First-principles data

We ran GGA-PBEsol on a Se_P center in ordered In0.75Al0.25P (P-42m) (doped with 6.25% selenium and biaxially strained by -2.4% in the (001) plane) and found that its cell length a is 5.655 Å, its c-axis lattice parameter is 5.963 Å, its ⟨d⟩ from the doped site to its 4 NNs is 2.650 Å and its atomic volume change ΔΩ/Ω_0 is 1.134 %.
We ran GGA-PBE on Al2CS (R3m) (-2% biaxial strain in the (0001) plane, indexed on the ordered cell) and found that its cell length a is 3.386 Å and its c-axis lattice parameter is 18.38 Å.
When TiNbAlC (P-6m2) is calculated with GGA-PBEsol, the cell length a is 3.052 Å, the c-axis lattice parameter is 13.80 Å, the crystal density is 5.364 g cm⁻³, the mean NN distance is 2.303 Å and the shortest interatomic distance is 2.089 Å.
When CdHgZn2S4 (P3m1) is calculated with r²SCAN, the cell length a is 3.966 Å and the c-axis lattice parameter is 13.21 Å.